1. CoPdSe3 (P-1): r²SCAN mean atomic volume 19.2 Å³ per atom
2. SrCuZn2 (R3m): r²SCAN mean atomic volume 21.6 Å³ per atom
3. VCo3Zn2 (Cmmm): r²SCAN mean atomic volume 11.7 Å³ per atom
4. RbNaTcCl6 (P-31c): r2SCAN+rVV10 mean atomic volume 30.0 Å³ per atom
5. Mn2AsO6 (P4_2/mnm): r2SCAN+U mean atomic volume 9.7 Å³ per atom
6. MgPd5S (P4/mmm): r²SCAN mean atomic volume 15.2 Å³ per atom
7. NaCuScTe3 (P21/m): r2SCAN+rVV10 mean atomic volume 27.2 Å³ per atom
8. ordered Rb0.5K1.5ThTe3 (C2/m): r2SCAN+rVV10 mean atomic volume 39.5 Å³ per atom